At the r2SCAN meta-GGA level, L10 NiFe in P4/mmm (started as Cmmm) shows a density of states within about 0.2 eV of the Fermi level of 0.572 states/eV per atom, a spin polarisation near the Fermi level of -51.35 % and a largest spin moment on one atom of 3.032 μB. Experiment gives Fe0.5Ni0.5 (alloy, Fm-3m) an ordered moment of 2.6 μB (for Fe, neutron diffraction and magnetometry).
According to DFT (PBE), rocksalt HfC in Fm-3m, #225 (under biaxial strain of -2% in the (001) plane) has a density of 12.98 g/cm³, a mean distance to the nearest neighbour of 2.280 Å, a shortest distance from C to its first shell of neighbours of 2.280 Å, a longest distance from C to its first shell of neighbours of 2.346 Å and a strain normal to the (001) plane of 0.837 %. In experiments on unstrained HfC (NaCl type, Fm-3m), the density is 12.67 g/cm³ (X-ray density).
According to DFT (PBEsol), MgCuO2 in P-6m2 has a density of states within about 0.2 eV of the Fermi level of 0.450 states/eV per atom and a mean Fermi velocity of 2.893 10⁵ m/s.
At the DFT (PBEsol) level, Mo2Re in Fmmm (+2% biaxial strain in the (001) plane, other dimensions held) shows a density of states within about 0.2 eV of the Fermi level of 0.913 states/eV per atom, a mean Fermi velocity of 6.258 10⁵ m/s, an energy relative to the unstrained cell of 24.45 meV/atom and a mean in-plane stress, positive in tension of 12.86 GPa.
According to r2SCAN meta-GGA, GeCP2H5I3 in Amm2, #38 has a hole mass (harmonic mean over directions) of 0.838 m_e.
At the PW91 level, Cs3Rb in Fm-3m, #225 (under biaxial strain of -2% in the (111) plane) shows a volume of 78.8 Å³ per atom.
According to SevenNet-0 (machine-learned potential), La3FeAl2O9 in P4/mmm, #123 (under biaxial strain of -2% in the (110) plane) has a volume of 11.2 Å³ per atom.
According to PBE+U, VO in I4/mmm, #139 (pressurized to 4 GPa) has a theoretical band gap of 1.96 eV.
According to DFT (PBE), CoCuSi2 in Pmn2_1, #31 (under biaxial strain of -1.5% in the (100) plane) has a lattice constant a of 3.483 Å, a lattice constant b of 5.095 Å, a lattice constant c of 5.577 Å, a density of 5.994 g/cm³, a mean distance to the nearest neighbour of 2.286 Å and a shortest distance from Cu to its first shell of neighbours of 2.272 Å.
At the r2SCAN meta-GGA level, Ga2AsSb in P3m1, #156 shows a formation energy of -0.29 eV per atom.
According to PET-OMAD-S (machine-learned potential), GaBP2 in R3m, #160 ((0001)-plane biaxial strain: +2%, cell clamped out of plane) has an energy relative to the unstrained cell of 9.520 meV/atom and a mean in-plane stress, positive in tension of 4.665 GPa.
According to DFT (PBE), Ta2Mo2Co11Ni in Amm2, #38 ((001)-plane biaxial strain: -2.25%, cell clamped out of plane) has a magnetic moment of 0.06 μB per atom.